Calculated properties

We ran r²SCAN molecular dynamics on one impact of a neutral 25 eV Ar atom on β-Si$_3$N$_4$(0001) (6.0 NH$_2$/nm², 6.0 NH/nm²) after adding 5.3 HCl/nm² (incident normal to the surface, aimed at a point 0.1 Å from the highest Si atom, on a line 1.22 Å from H 4.1 Å above the top and 0.33 Å from H 3.1 Å above the top, slab at 0 K, depths below the host's highest atom, with negative values above it) (remark: one trajectory, not a mean) and found that its projectile depth position (t = 35.6 fs) is -3.60 Å, its projectile depth position (t = 45.7 fs) is -3.03 Å, its projectile depth position (t = 82.1 fs) is -1.31 Å, its projectile depth position (t = 158.3 fs) is -0.82 Å, its projectile depth position (t = 228.5 fs) is -3.17 Å and its projectile depth position (t = 271.9 fs) is -4.86 Å.

When one impact of a neutral 25 eV Ar atom on surface-fluorinated monoclinic HfO$_2$($\bar{1}$11) (F areal density 18.3 nm⁻²) (55° off-normal incidence, trajectory 1.61 Å from F sitting 1.2 Å above the top and 1.79 Å from F sitting 0.3 Å above the top, 0 K substrate, depths referenced to the uppermost host atom, positive downward, negative above it) is calculated with r²SCAN molecular dynamics (remark: one trajectory, not a mean), the projectile depth position (t = 1.2 fs) is -3.98 Å, the projectile depth position (t = 7.1 fs) is -3.60 Å, the projectile depth position (t = 13 fs) is -3.23 Å, the projectile depth position (t = 18.9 fs) is -2.87 Å, the projectile depth position (t = 24.9 fs) is -2.50 Å and the projectile depth position (t = 30.8 fs) is -2.15 Å.

When one impact of a neutral 25 eV Ar atom on clean Si(100) (p(2×2), buckled dimers) (off-normal angle 55°, line of incidence missing the top Si by 0.80 Å and Si at 1.4 Å below the top by 1.31 Å, substrate at 0 K, z measured downward from the highest host atom, z < 0 above) is calculated with r²SCAN molecular dynamics (remark: one trajectory, not a mean), the projectile depth position (t = 43.6 fs) is -1.01 Å, the projectile depth position (t = 72.8 fs) is -1.25 Å, the projectile depth position (t = 102.1 fs) is -1.89 Å, the projectile depth position (t = 131 fs) is -2.68 Å and the projectile depth position (t = 160.1 fs) is -3.59 Å.

We ran r²SCAN molecular dynamics on one impact of a neutral 50 eV Ar atom on bare W(110) (incident along the normal, aimed at a point 0.1 Å from the middle of the widest gap between the top atoms, on a line that passes 1.57 Å from W at the top and 1.73 Å from W at the top, slab at 0 K, depths below the host's highest atom, negative above it) (remark: one trajectory, not a mean) and found that its projectile depth position (t = 28.1 fs) is -0.10 Å, its projectile depth position (t = 34.8 fs) is 0.53 Å, its projectile depth position (t = 39.3 fs) is 0.83 Å, its projectile depth position (t = 61 fs) is 0.06 Å, its projectile depth position (t = 93 fs) is -1.62 Å and its projectile depth position (t = 112.5 fs) is -2.77 Å.